orthorhombic ZnAl6 [#63] by DFT (r2SCAN) => ρλ along the worst axis 10.5 ×10⁻¹⁶ Ω m²
trigonal Y2PdGa6 [#164] by DFT (r2SCAN) => ρλ along the worst axis 18.5 ×10⁻¹⁶ Ω m²
orthorhombic La4Al3Sn [#25] by DFT (r2SCAN) => ρλ along the worst axis 241 ×10⁻¹⁶ Ω m²
monoclinic Ru2I3Br3 [#6] by r²SCAN+rVV10 => ρλ along the worst axis 547 ×10⁻¹⁶ Ω m²
rhombohedral La2Mg7 [#166] by DFT (r2SCAN) => ρλ along the worst axis 24.1 ×10⁻¹⁶ Ω m²
rhombohedral Sc8As3PSe4 [#166] by DFT (r2SCAN) => ρλ along the worst axis 21.7 ×10⁻¹⁶ Ω m²
orthorhombic Cr2Rh3Ir3 [#47] by DFT (r2SCAN) => ρλ along the worst axis 6.78 ×10⁻¹⁶ Ω m², transport spin polarization 35 %
rhombohedral Sc3In3UTe8 [#166] by r²SCAN+rVV10 => ρλ along the worst axis 124 ×10⁻¹⁶ Ω m², transport spin polarization 6 %